Simulation summary

Formula; Case; Functional; Remark; Result
shorted capacitor of monoclinic (P21/c) ZrO2 (001) between Si-ended CoSi2(001) electrodes; 8 cation planes thick, clamped to the polar phase's lattice, twofold axis a along the polar phase's long axis, fluorite-type CoSi2 strained to fit the film, abrupt single-domain model, at the narrower of its two interfaces; r2SCAN+rVV10; "not checked against measurements; the film reconstructed here"; "number of contacts per unit area between film O and electrode Si atoms 7.5 per nm²; shortest O(film)–Si(electrode) distance 1.70 Å; mean interfacial bond length between film O and electrode Si 1.72 Å; number of contacts per unit area between film Zr and electrode Si atoms 26.3 per nm²; shortest Zr(film)–Si(electrode) distance 2.97 Å; mean interfacial bond length between film Zr and electrode Si 3.15 Å"
short-circuited NiSi2/o-HfO2/NiSi2 heterostructure (polar Pca2_1 phase, Si-terminated electrodes, all layers (111)-oriented); 6 cation planes thick, fluorite-type NiSi2 strained to fit the film, abrupt single-domain model, polarization counted from cubic fluorite, at the interface that the polarization points toward; r2SCAN+rVV10; "not checked against measurements; the electrode is strained by up to 6.5%"; "number of contacts per unit area between film O and electrode Si atoms 4.5 per nm²; shortest O(film)–Si(electrode) distance 1.69 Å; mean interfacial bond length between film O and electrode Si 1.74 Å; number of contacts per unit area between film Hf and electrode Si atoms 20.1 per nm²; shortest Hf(film)–Si(electrode) distance 2.89 Å; mean interfacial bond length between film Hf and electrode Si 3.13 Å"